First-principles data

- Ni2La3N3P2 in I4/mmm, no. 139: HSE electronic DOS in a window of about ±0.4 eV centered on the Fermi energy 0.221 states/eV per atom
- WPt9In2 in P4/mmm, Al substituting for Pt (site 3 of 4), 1 in 18: GGA-PBEsol electronic DOS in a window of about ±0.4 eV centered on the Fermi energy 0.541 states/eV per atom
- chromium in Im-3m, no. 229, platinum substitutional (Pt_{Cr}), 1 out of 32: GGA-PBEsol (remark: doubtful) electronic DOS in a window of about ±0.4 eV centered on the Fermi energy 0.747 states/eV per atom, spin polarization around the Fermi energy 6.07 %, total spin moment per cell 1.605 Bohr magnetons, max. atomic spin moment m_s 0.628 Bohr magnetons
- hafnium titanium nickel germanide (HfTiNi2Ge4) in P4mm, no. 99, vanadium replacing hafnium, 1 out of 4: HSE electronic DOS in a window of about ±0.4 eV centered on the Fermi energy 0.476 states/eV per atom
- Ba2Ga3Si in P-6m2, neutral Ba interstitial, 24-atom cell: LDA electronic DOS in a window of about ±0.4 eV centered on the Fermi energy 0.471 states/eV per atom
- hafnium titanium nitride (HfTi2N3) in P4/nmm, no. 129, carbon replacing nitrogen (C_{N}) (next to 6 Ti), 1 out of 24: HSE03 electronic DOS in a window of about ±0.4 eV centered on the Fermi energy 0.320 states/eV per atom
- calcium copper sulfide (CaCu3S3) in R-3, no. 148, neutral copper-on-sulfur antisite (Cu_{S}), 28 atoms per supercell: r²SCAN electronic DOS in a window of about ±0.4 eV centered on the Fermi energy 0.588 states/eV per atom
- scandium indium nitride (Sc9In3N2) in P-3m1, no. 164, zinc replacing indium (Zn_{In}) (site 2 of 2), 1 out of 6: r²SCAN electronic DOS in a window of about ±0.4 eV centered on the Fermi energy 0.764 states/eV per atom
- lanthanum platinum copper germanide (La2PtCuGe4) in C2, no. 5, potassium replacing lanthanum (K_{La}) (next to 4 Cu, 10 Ge and 1 Pt), 1 out of 8: r²SCAN electronic DOS in a window of about ±0.4 eV centered on the Fermi energy 0.337 states/eV per atom
- La2Ni3IrSn4 intermetallic in P-4m2, no. 115: HSE electronic DOS in a window of about ±0.4 eV centered on the Fermi energy 0.495 states/eV per atom
- Ti4CuBi2 intermetallic in I4/mcm, no. 140: HISS electronic DOS in a window of about ±0.4 eV centered on the Fermi energy 0.752 states/eV per atom
- Fe5Sn intermetallic in P-3m1, no. 164, neutral tin-on-iron antisite (Sn_{Fe}) (next to 12 Fe and 2 Sn), 36 atoms per supercell: GAM electronic DOS in a window of about ±0.4 eV centered on the Fermi energy 0.622 states/eV per atom, spin polarization around the Fermi energy -46.60 %, total spin moment per cell 74.18 Bohr magnetons, max. atomic spin moment m_s 2.725 Bohr magnetons
- Au3Ag9Sn4 intermetallic in P3m1, no. 156, palladium replacing silver (Pd_{Ag}) (site 4 of 9), x_Pd = 11.1%: HSE03+SOC electronic DOS in a window of about ±0.4 eV centered on the Fermi energy 0.281 states/eV per atom
- Ta5Cu intermetallic in P-1, no. 2: r²SCAN+SOC electronic DOS in a window of about ±0.4 eV centered on the Fermi energy 0.844 states/eV per atom
- barium gold silicide (BaAu3Si) in C2/m, no. 12, neutral silicon-on-gold antisite (Si_{Au}) (8-fold site), 30 atoms per supercell: r²SCAN electronic DOS in a window of about ±0.4 eV centered on the Fermi energy 0.360 states/eV per atom
- Co2Cu4Al intermetallic in Cm, no. 8: HSE electronic DOS in a window of about ±0.4 eV centered on the Fermi energy 0.281 states/eV per atom, spin polarization around the Fermi energy -12.86 %, max. atomic spin moment m_s 2.122 Bohr magnetons
- RuRh2Al3 intermetallic in P4/mmm, no. 123: r²SCAN+SOC electronic DOS in a window of about ±0.4 eV centered on the Fermi energy 0.278 states/eV per atom
- ruthenium cobalt silicide (RuCo3Si8) in Fmmm, no. 69, neutral cobalt vacancy (V_{Co}) (site 1 of 2), 24 atoms per supercell: r²SCAN electronic DOS in a window of about ±0.4 eV centered on the Fermi energy 0.368 states/eV per atom
- strontium bismuth arsenide (Sr5BiAs2) in Fmmm, no. 69: r²SCAN+SOC electronic DOS in a window of about ±0.4 eV centered on the Fermi energy 0.291 states/eV per atom
- SrNiS3 in P63/mmc: GGA-PBEsol electronic DOS in a window of about ±0.4 eV centered on the Fermi energy 0.567 states/eV per atom, maximum zone-centre vibrational frequency of the computational cell 358.3 cm-1
- Ti3Ir2NiAl3 in P-62m, neutral Ti vacancy, 27-atom cell: HSE electronic DOS in a window of about ±0.4 eV centered on the Fermi energy 0.421 states/eV per atom
- Ti2CoAl3 intermetallic in P6_3/mmc, no. 194: LDA electronic DOS in a window of about ±0.4 eV centered on the Fermi energy 1.065 states/eV per atom, spin polarization around the Fermi energy 0.33 %, max. atomic spin moment m_s 0.387 Bohr magnetons
- vanadium gallium carbide (V6Ga2C) in I4/mmm, no. 139: HSE (remark: doubtful: the average over energy may be far from the value at the Fermi level itself, and can even change the other way) electronic DOS in a window of about ±0.4 eV centered on the Fermi energy 0.520 states/eV per atom
- CoPd2 intermetallic in I4/mmm, no. 139, neutral palladium-on-cobalt antisite (Pd_{Co}), 27 atoms per supercell: r²SCAN electronic DOS in a window of about ±0.4 eV centered on the Fermi energy 0.739 states/eV per atom, spin polarization around the Fermi energy -56.67 %, total spin moment per cell 23.08 Bohr magnetons, max. atomic spin moment m_s 2.267 Bohr magnetons